## Ru2GeSi (space group P21/m)
PBEsol results
average nearest-neighbor distance at the 10-coordinate Ru site: 2.666 Å